Simulation summary

Cr5Ga [Cmmm], (131) surface
functional: r2SCAN
work function: 4.67 eV

BaPt2As2 [P4/nmm], (110) surface
functional: r2SCAN
work function: 3.43 eV